Simulation summary

Compound, Space group, System, Functional, Remark, Result
Ga3PtCo2, "P4/mmm, no. 123", -, DFT (PBEsol), -, mean atomic volume 12.5 Å³/atom
Mg3Cd2O5, C2/m, -, vdW-DF3-opt2, -, calculated min. direct gap 1.738 eV
Nb3TiS8, "C2/m, no. 12", -, DFT (r2SCAN), doubtful: it includes the strain energy of another functional's geometry, E_f -1.27 eV/atom
Sn3TiS7Se, "R3m, no. 160", -, PET-OMat-S (machine-learned potential), -, compression modulus 37 GPa
NbCo2Cu, Fm-3m, +0.75% biaxial strain in the (001) plane, AM05, -, electronic DOS in a window of about ±0.2 eV centered on the Fermi energy 0.376 states/eV per atom; avg. Fermi velocity v_F 3.504 10⁵ m/s; strain energy E_s 0.607 meV atom⁻¹; ⟨σ_∥⟩ (tension positive) 1.012 GPa
K2CdThTe2S2, P2/m, -, DFT (PBEsol), -, compression modulus 30 GPa
Al5P2AsBi2, C2, -, hybrid DFT (HSE06), -, calculated VBM–CBM gap 1.58 eV
Ta2Al, P63/mmc, -, DFT (r2SCAN), -, electronic DOS in a window of about ±0.2 eV centered on the Fermi energy 0.592 states/eV per atom
Ga2ZnCu3, "P4/mmm, no. 123", -, MACE-MPA-0 (machine-learned potential), without LO-TO splitting, maximum zone-center phonon frequency (no LO-TO splitting) 180 cm-1
AlSi2HS, "P3m1, no. 156", -, TASK, -, m_e* 0.56 m₀
Ba2SrMg, Cmmm, -, PET-MAD-S 1.6 (machine-learned potential), -, mean atomic volume 51.7 Å³/atom
RuYRbH6, "F-43m, no. 216", -, PBE0, doubtful: the cell is unstable against strain in DFT, elastic stiffness constant C11 111.7 GPa; elastic stiffness constant C12 33.62 GPa; elastic stiffness constant C44 -36.81 GPa